First-principles data

Compound & Symmetry & Case & Theory & Remark & Mean change in bond length after relaxation, relative to the as-cut structure [%] & Maximum internuclear distance across the wire [Å] \\
\hline
cubic OsAl & No. 221 & free-standing [110] NW (diameter 1.21 nm), 36 atoms per repeat, as Al18Os18 & DFT-r2SCAN & magnetic here, unlike the bulk, perhaps spuriously & -1.1 & 10.9 \\
tetragonal TiAl & No. 123 & free-standing [001] NW (diameter 1.27 nm), indices of the four-atom cell, 32 atoms per repeat, as Al16Ti16 & DFT-r2SCAN & magnetic here, unlike the bulk, perhaps spuriously & -1.2 & 11.3 \\
Pt2Si & I4/mmm & free-standing 0.65 nm diameter [110] nanowire, 12 atoms per repeat, as Pt8Si4 & DFT-r2SCAN & partly reconstructed from the ideal cut & -0.2 & 4.5 \\
tetragonal MoSi₂ & No. 139 & free-standing [110] NW (diameter 2 nm), 106 atoms per repeat, as Mo36Si70 & DFT-r2SCAN & magnetic here, unlike the bulk, perhaps spuriously & -0.7 & 19.5 \\